Calculations on a (100) slab of Cu₅Rh [Cmmm, #65] (3.7 Å film) with r2SCAN+SOC yield a vacuum work function of 4.8 eV.
Calculations on a (110) slab of Al₂Sc₃Zn [P4/mmm, #123] (9.3 Å film) with r2SCAN+rVV10 (remark: doubtful: the cells may differ in a second way, such as a distortion that only some of them made, so their differences needn't come from the stated change) yield a vacuum work function of 3.8 eV.
Calculations on the (110) surface of MgLaYAl [F-43m] (7.9 Å film) with DFT (r2SCAN) yield a vacuum work function of 3.5 eV.
With DFT (r2SCAN), we obtain for a (001) slab of Nb₂W [I4/mmm, #139] (4.9 Å film) a vacuum work function of 3.5 eV.
Calculations on the (100) surface of Ti2NbC [C2/m] (9.9 Å film) with HISS yield a vacuum work function of 4.0 eV.
With DFT-PBEsol, we obtain for the (11-20) surface of CaYPt4Sn2 [P-6m2] (6.8 Å film) a vacuum work function of 4.0 eV.
Calculations on a (100)-oriented film of Al₃MoTi₂ (about 8 Å thick (on the ordered crystal's own axes)) with vdW-DF-cx yield a vacuum work function of 4.3 eV.
With DFT-PBEsol, we obtain for a (112̄0)-oriented film of CGe₃ (about 7 Å thick ({110} on the underlying cubic axes), with Si for the outermost Ge) a vacuum work function of 4.6 eV.